At the PBEsol ΔSCF on r2SCAN+rVV10 geometries level, a Sb atom (in C4H12N2Sb; bonded to 2 N, and to O of the surface) of the adsorbed product of the step O-H* + Sb(NMe2)3 → O-Sb(NMe2)2* + HNMe2 on OH-terminated m-HfO₂(1̄11) (terminal OH: 2.3 nm⁻², bridging OH: 2.3 nm⁻²) (coverage 0.76 per nm²) (remark: its lab check passed, but had no case like this; its calibration, in a metal, may not carry over; the product may have lower forms; less sure, as electrons probably drifted into a level that the hole pulls down) shows a Sb 3d5/2 binding energy (referenced to the vacuum level of the adsorbate-free surface, calibrated to one measured line) of 535.19 eV.